hexagonal Hf6PtAl2 (P-62m, No. 189) by DFT-r2SCAN => magnetic moment per atom 0.0 μB/atom
tetragonal PrIn2Sn (P4/mmm, No. 123) by DFT-r2SCAN (remark: 4f moments left out) => magnetic moment per atom 0.0 μB/atom
YPt7Sb2 (I4/mmm) by DFT-r2SCAN => magnetic moment per atom 0.0 μB/atom
rhombohedral BiGeTe3 (R-3, No. 148) by rev-vdW-DF2 => magnetic moment per atom 0.0 μB/atom
orthorhombic TiRh2Sn2 (Pmmn, No. 59) by DFT-r2SCAN (remark: the magnetic order is undecided) => magnetic moment per atom 0.1 μB/atom
hexagonal LaAgF4 (P-6, No. 174) by DFT-r2SCAN => magnetic moment per atom 0.0 μB/atom
Cs8Cd7In8RuF48 (Cm) by DFT-r2SCAN (remark: the magnetic order is undecided) => magnetic moment per atom 0.1 μB/atom
cubic Al4Sb3N (P-43m, No. 215) by DFT-r2SCAN => magnetic moment per atom 0.0 μB/atom
Y3AlC (Pm-3m) by r2SCAN+rVV10 => magnetic moment per atom 0.0 μB/atom
rhombohedral strontium hafnium oxide (R-3, No. 148) by DFT-r2SCAN => magnetic moment per atom 0.0 μB/atom
hexagonal Zr2GaO (P6_3/mmc, No. 194) by DFT-r2SCAN => magnetic moment per atom 0.0 μB/atom
monoclinic SrCu16Hg7Ge8S32 (Cm, No. 8) by r2SCANh => magnetic moment per atom 0.0 μB/atom